Computed values

| compound | symmetry | functional | direction-averaged linear expansion coefficient α_L(300 K) computed with the r2SCAN functional [ppm/K] | average linear thermal expansion coefficient from 300 to 1000 K calculated with r2SCAN [ppm/K] | r2SCAN-calculated mean Grüneisen constant at 300 K | r2SCAN thermal pressure coefficient at 300 K [MPa/K] |
|---|---|---|---|---|---|---|
| magnesium tetraboride (MgB4) | Pnma | r2SCAN+rVV10, quasi-harmonic to first order | 5.9 | 8.5 | 1.09 | 2.81 |
| Ba2LaMn3O7 | Pmmm | r2SCAN, quasi-harmonic to first order | 12.6 | 13.9 | 1.79 | 4.48 |
| CoNi3Si8 | Pm-3m | r2SCAN, quasi-harmonic to first order | 9.1 | 10.4 | 1.71 | 4.65 |
| HfTiN | I41md | r2SCAN, quasi-harmonic to first order | 5.2 | 6.08 | 1.16 | 2.80 |
| CrFe2As6 | P2/m | r2SCAN, quasi-harmonic to first order | 11.0 | 12.3 | 1.42 | 3.36 |
| CaCo2O4 | Pnma | r2SCAN, quasi-harmonic to first order | 7.1 | 8.91 | 1.41 | 4.44 |